First-principles data

We ran DFT (PBEsol) on ordered Sc0.5Ga0.5N (P3m1, trigonal) (at 6 GPa) and found that its calculated band gap is 2.29 eV.
When Nb3CAs (Cmcm, orthorhombic) is calculated with DFT (PBEsol), the mean density of states in a window of roughly ±0.2 eV centred on EF is 0.544 states/eV per atom, the G_VRH is 82.85 GPa, the E_VRH is 220.2 GPa, the Hill-averaged Poisson ratio is 0.329, the isotropic aggregate VP is 6.231 km/s and the transverse acoustic velocity vT in polycrystalline form is 3.146 km/s.
When ordered Sn0.4Si0.2Ge0.4 (R3m, rhombohedral) (+2.4% biaxial strain in the (0001) plane) is calculated with DFT (PBEsol), the mean density of states in a window of roughly ±0.2 eV centred on EF is 0.095 states/eV per atom, the strain energy is 9.985 meV/atom and the average of the two in-plane principal stresses (tension taken as positive) is 2.498 GPa.
When SnTiBa2O6 (Fm-3m, cubic) (-0.75% biaxial strain in the (001) plane) is calculated with DFT (PBEsol) (remark: without LO-TO splitting), the highest phonon wavenumber at q = 0 (without LO–TO splitting) is 765 1/cm.